WMo2C3 (P-6m2), (11-20) surface, thickness t = 8.6 Å; MACE-MPA-0 (machine-learned potential); γ_surf 3.55 J/m²
Ta2NbCN2 (Amm2), (010) surface, 4.6 Å film; r2SCAN (remark: doubtful: it includes the strain energy of another functional's geometry); γ_surf 3.42 J/m²
Mo4GaSe8 (F-43m), (001) surface, 15.2 Å film; SevenNet-l3i5 (machine-learned potential); γ_surf 0.24 J/m²
omega-phase titanium, (0001) surface, thickness t = 12.1 Å; MEAM (force field); γ_surf 1.86 J/m²; vs measured: Ti (phase not stated): mean surface energy = 1.69 J/m² (solid-vapor, at the melting point)